Simulation summary

We ran r²SCAN+U on YWO$_4$ (space group No. 13) and found that its enthalpy of formation is -3.0 eV per atom.
When Sr$_3$IrO$_5$ (space group No. 15) is calculated with DFT-r2SCAN, the enthalpy of formation is -2.4 eV per atom.
We ran r²SCAN+rVV10 on Fe2SBr2 (space group Cm) and found that its enthalpy of formation is -0.6 eV per atom.
We ran r²SCAN+rVV10 on barium titanium borate (space group No. 167) and found that its enthalpy of formation is -3.1 eV per atom.
We ran DFT-r2SCAN on Fe3CoAs4 (space group P21/m) and found that its enthalpy of formation is -0.1 eV per atom.
We ran r²SCAN+U on CaNiMoO6 (space group P-1) and found that its enthalpy of formation is -2.0 eV per atom.
We ran r²SCAN+rVV10 on ZnTiSb2O6 (space group P21/c) and found that its enthalpy of formation is -1.9 eV per atom.
We ran DFT-r2SCAN on LaScGe2 (space group Pnma) (no spin) and found that its enthalpy of formation is -0.9 eV per atom.
We ran DFT-r2SCAN on WRe2OsC2 (space group P3m1) and found that its enthalpy of formation is 0.0 eV per atom.
When LiBa$_4$MnWTeO$_{12}$ (space group No. 164) is calculated with r²SCAN+U, the enthalpy of formation is -2.6 eV per atom.
We ran DFT-r2SCAN on MgVCrCuZnSn (space group C2/m) and found that its enthalpy of formation is -0.1 eV per atom.
When MgCoSb6 (space group C2/m) is calculated with r²SCAN+rVV10, the enthalpy of formation is 0.0 eV per atom.